| crystal | space group | method | remark | formation energy [eV atom⁻¹] |
|---|---|---|---|---|
| TiCo$_{3}$O$_{6}$ | R3, No. 146 | DFT (PBEsol) | doubtful: it includes the strain energy of another functional's geometry | -1.62 |
| CuSn$_{3}$ | P6$_{3}$/mmc, No. 194 | DFT (PBE) | doubtful: it includes the strain energy of another functional's geometry | 0.19 |
| ordered Si$_{0.5}$Ge$_{0.125}$Sn$_{0.375}$ | Cm, No. 8 | DFT (PBEsol) | - | 0.17 |
| HfMo$_{5}$N$_{6}$ | P$\bar{3}$1m, No. 162 | DFT (PBEsol) | doubtful: it includes the strain energy of another functional's geometry | -0.98 |
| Ga2InN3 | P63mc | DFT-LDA | doubtful: it includes the strain energy of another functional's geometry | -0.52 |
| ordered Ge$_{0.5}$Si$_{0.5}$O$_{2}$ | F$\bar{4}$3m, No. 216 | DFT (PBEsol) | - | -2.22 |
| ordered NiGe$_{0.5}$Si$_{0.5}$ | P2$_{1}$/m, No. 11 | DFT (PBEsol) | - | -0.48 |
| Pb3HfTi2O9 | Cmmm | r2SCAN meta-GGA | - | -2.65 |
| HfMoO$_{5}$ | I4mm, No. 107 | revTPSS | doubtful: it includes the strain energy of another functional's geometry | -2.36 |
| TiTaNbSi$_{6}$ | P2, No. 3 | SevenNet-l3i5 (machine-learned potential) | - | -0.53 |
| Ge$_{5}$Si$_{9}$ | R3m, No. 160 | MACE-MPA-0 (machine-learned potential) | - | 0.01 |
| AlBAs2 | P-6m2 | PBE+D3 | - | 0.62 |